formula, symmetry, system, method, remark, result
PbSi3Ge4, R3m, -, BLYP, -, DOS within ~0.2 eV of E_F 0.133 states/eV per atom
tetragonal Pt₂Si, -, strained +5.4% in shear between [110] and [001], HISS, -, DOS within ~0.2 eV of E_F 0.194 states/eV per atom; mean carrier speed at the Fermi energy 12.90 10⁵ m/s; strain-induced change in total energy 10.27 meV atom⁻¹; shear stress τ 4.053 GPa
Ag₄Zn₂Ge, "Cmmm, No. 65", -, HSE03, -, DOS within ~0.2 eV of E_F 0.166 states/eV per atom
ReFe₂In, "Fm-3m, No. 225", at the lattice parameters of MnFe₂In, v2-sregTM, -, DOS within ~0.2 eV of E_F 0.827 states/eV per atom; mean carrier speed at the Fermi energy 2.444 10⁵ m/s; spin polarisation near the Fermi level 37.27 %; largest local magnetic moment (spin contribution) 1.029 Bohr magnetons
Zr₂VFe₃, "R-3m, No. 166", at 12 GPa, r2SCAN, doubtful, DOS within ~0.2 eV of E_F 0.727 states/eV per atom; spin polarisation near the Fermi level 22.54 %; largest local magnetic moment (spin contribution) 2.092 Bohr magnetons
Sc₂MoB₆, "P6/mmm, No. 191", -, AM05, -, DOS within ~0.2 eV of E_F 0.159 states/eV per atom
B2 RhAl, -, "biaxial ε_∥ = -1%, (111) plane", LDA, -, DOS within ~0.2 eV of E_F 0.273 states/eV per atom; mean carrier speed at the Fermi energy 5.663 10⁵ m/s; strain-induced change in total energy 3.593 meV atom⁻¹; average of the two in-plane principal stresses (tension taken as positive) -4.457 GPa
NiGeSb, "R-3m, No. 166", -, HISS+SOC, -, DOS within ~0.2 eV of E_F 0.257 states/eV per atom